α-quartz SiO2 in P3221, Hf on Si's site next to interstitial O, charge 0, atom: O with 1 O at 1.54 Å, 1 Hf at 2.05 Å and 1 Si at 2.08 Å, part of the defect by r²SCAN => QTAIM atomic charge of O in the ground state -0.65 e, change in O Bader charge relative to the perfect crystal 0.97 e
α-aluminum(III) oxide in R-3c, Sn incorporated on the Al sublattice, charge state -1 by r²SCAN => average Bader charge of 3 O atoms 2.2 Å from the defect center -1.62 e, average Bader charge of 3 O atoms 2.4 Å from the defect center -1.63 e, average Bader charge of 3 Al atoms 2.9 Å from the defect center 2.51 e, Al Bader charge (one atom, 3.0 Å from the defect center) 2.51 e, average Bader charge of 3 O atoms 3.0 Å from the defect center -1.68 e, average Bader charge of 2 Al atoms 3.1 Å from the defect center 2.51 e
bare, unpassivated amorphous InGaZnO₄, surface O atom (bonded to Ga, Zn and In, and to Ru of the adsorbate; 2.0 Å below the adsorbate-free surface's top heavy atom) beside intact adsorbed RuO4, adsorbed at a surface density of 0.86 × 10¹⁴ per cm² by r2SCAN on r2SCAN+rVV10 geometries (remark: one small patch, and a learned potential made the glass) => Q_Bader of O (ground state) -1.25 e, Q_Bader of O (final state, incl. core-hole charge) -0.81 e
amorphous HfO2 with 6.7 OH per nm², O atom (bonded to C, and to Hf of the surface) of intact adsorbed acetic acid, coverage 0.84 per nm² by r2SCAN on r2SCAN+rVV10 geometries (remark: one small patch, and a learned potential made the glass) => Q_Bader of O (ground state) -1.25 e, Q_Bader of O (final state, incl. core-hole charge) -0.72 e, core-hole-induced increase in the adsorbate's Bader electron count (overestimates CT) 0.15
hydroxylated (-111) surface of monoclinic ZrO₂ with 4.5 bridging OH groups per nm², surface O atom (bonded to 3 Zr, and to Zr of the adsorbate; 0.9 Å below the adsorbate-free surface's top heavy atom) beside the adsorbed product of the step O-H* + Zr(NEtMe)4 → O-Zr(NEtMe)3* + HNEtMe, adsorbed at a surface density of 0.75 × 10¹⁴ per cm² by r2SCAN on r2SCAN+rVV10 geometries (remark: the product may have lower forms) => Q_Bader of O (ground state) -1.37 e, Q_Bader of O (final state, incl. core-hole charge) -0.85 e
hydroxylated (111) surface of bixbyite-type In₂O₃ with a bridging OH coverage of 3.4 nm⁻², surface O atom (bonded to In, and to Hf of the adsorbate; accepting an H bond from O; 0.7 Å above the adsorbate-free surface's top heavy atom) beside the adsorbed product of the step O-H* + Hf(NEtMe)4 → O-Hf(NEtMe)3* + HNEtMe, adsorbed at a surface density of 0.56 × 10¹⁴ per cm² by r2SCAN on r2SCAN+rVV10 geometries (remark: the product may have lower forms) => Q_Bader of O (ground state) -1.24 e